{"compound": "cubic perovskite CsCaF3", "space_group": "Pm-3m", "system": "interstitial Ca", "method": "r2SCAN with HSE06 band edges", "E(2+/1+) - E_VBM [eV]": 7.72, "E_CBM - E(2+/1+) [eV]": 1.52}
{"compound": "kyawthuite (bismuth antimonate)", "system": "Bi-on-Sb antisite (Bi_Sb)", "method": "r2SCAN with HSE06 band edges", "remark": "further charges may be stable", "PL FWHM (300 K, hole capture, initial charge -2) [eV]": 0.58}
{"compound": "hexagonal barium vanadium sulfide", "space_group": "P6_3/mmc", "system": "(10-10)-oriented surface, top layer BaS, then 2 S", "method": "DFT (r2SCAN)", "magnetization integrated within the sphere around each topmost V atom [μ_B]": 1.13}
{"compound": "ZnAsF5", "space_group": "C2/c", "system": "interstitial Zn", "method": "r2SCAN with HSE06 band edges", "remark": "further charges may be stable; From another starting structure this defect rearranged the whole cell, so a lower form exists, its energies are upper limits, and its levels may be wrong", "E(2+/0) - E_VBM [eV]": 3.58, "E_CBM - E(2+/0) [eV]": 2.95}
{"compound": "Cu1 Sb1 Te3", "space_group": "P2_1/m", "method": "r2SCAN+rVV10", "calculated Eg (monolayer) [eV]": 0.00}
{"compound": "Ru2 Y1 Zn20", "space_group": "Fd-3m", "system": "(100)-oriented surface, top layer YZn4, then 2 Zn", "method": "DFT (r2SCAN)", "vacuum work function [eV]": 3.53}
{"compound": "Cu2 Hg1 Se2 Si1 Te2", "space_group": "C2", "system": "(100)-oriented surface, top layer half a layer of Cu, then Te", "method": "r2SCAN+rVV10", "perpendicular relaxation of the outermost copper atoms away from the slab's central plane [Å]": -1.23}
{"compound": "tetragonal barium tungstate", "system": "interstitial H (H_i)", "method": "hybrid DFT (HSE06)", "E(1+/1-) - E_VBM [eV]": 4.25, "E_CBM - E(1+/1-) [eV]": 2.07}